Ba2TiSnO6 (space group Fm-3m), potassium incorporated on the barium sublattice, substituted fraction x = 1/8
functional: r2SCAN
substitutional energy: 4.74 eV